PBEsol run on Al1 Ru3 W2 (P4/mmm) finished: volume = 14.1 Å³ per atom
HSE06 run on Zr2Al (I4/mcm) finished: volume = 21.0 Å³ per atom